First-principles data

Q: What does DFT (PBEsol) give for Hf5NbCo4 (P4/mmm, no. 123)?
A: The DOS near EF (about ±0.2 eV) is 0.897 states/eV per atom, the spin polarization near the Fermi level is -7.03 % and the largest on-site spin moment is 0.672 Bohr magnetons.

Task: estimate the DFT-LDA result for W2Co3Ag3 (Amm2, no. 38) (+1.5% shear deformation between [100] and [001]).
Answer: DOS near EF (about ±0.2 eV) 1.027 states/eV per atom

Task: estimate the SG4 result for PdLi8 (I4/mmm, no. 139).
Answer: DOS near EF (about ±0.2 eV) 0.394 states/eV per atom

Q: What does r²SCAN+SOC give for Au3Ni4In2 (C2/m) (+2% biaxial strain in the (001) plane)?
A: The DOS near EF (about ±0.2 eV) is 0.585 states/eV per atom.